DFT results

According to PBE0, MoGa$_{2}$ (Fddd, No. 70) has a calculated band gap of 0.00 eV.

According to optB86b-vdW, ordered BSe$_{0.5}$S$_{0.5}$ (P3m1, No. 156) has a volumetric mass density of 3.63 g/cm³.

According to r2SCAN meta-GGA, Y3Ni4 (Cmcm) has a ΔH$_{f}$ of -0.35 eV atom⁻¹.

According to r2SCAN meta-GGA, GaAs (Pnnm) has a volumetric mass density of 5.20 g/cm³, an energy above the convex hull of competing phases of 39 meV per atom and an E$_{coh}$ of 3.27 eV atom⁻¹. Measurements on GaAs (F-43m) find a cohesive energy of 3.26 eV per atom (printed per chemical bond, four bonds per atom pair). Measurements on GaAs (cubic, F-43m) find a density of 5307 kg/m³ (single crystal).

At the r2SCAN meta-GGA level, Ni$_{26}$IrPt$_{4}$AuGe$_{30}$BAs (Pm, No. 6) shows a volume of 13.8 A^3/atom.

According to HSE06 hybrid DFT, Ba2ZrSnO6 (P4/mmm) has a ΔH$_{f}$ of -2.84 eV atom⁻¹.

At the r2SCAN meta-GGA level, ScGaO$_{3}$ (R3c, No. 161) shows a shallow-donor binding energy in the hydrogenic effective-mass approximation of 31.59 meV, an effective donor Bohr radius a$_{D}$ of 13.3 angstrom and a static dielectric constant for point-charge screening of 16.9.

According to r2SCAN+rVV10, Mn$_{4}$(OH)$_{9}$F$_{7}$·H$_{2}$O (P1, No. 1) has a ΔH$_{f}$ of -1.71 eV atom⁻¹.

At the vdW-DF3-opt2 level, TlAsO$_{3}$ (R$\bar{3}$, No. 148) shows a volume of 16.3 A^3/atom.

At the r2SCAN meta-GGA level, the (10-11) surface of Ti2Co3Si (P63/mmc) shows a WF of 3.86 eV.

At the r2SCAN meta-GGA level, arsenic dissolved at low concentration in hcp Mg shows a heat of solution of arsenic on the magnesium sublattice of -0.38 eV, a heat of solution of arsenic on the magnesium sublattice at the solubility limit of 1.60 eV and a ΔV per As-for-Mg substitution of -8.8 Å^3.

At the r2SCAN meta-GGA level, Mg$_{2}$PN$_{3}$ (Cc, No. 9) shows a shear modulus of 85 GPa and an elastic modulus of 216 GPa.